crystal; space group; theory; formation energy per atom [eV atom⁻¹]
Hf3W2N5; R-3m, #166; MACE-MPA-0 (machine-learned potential); -1.08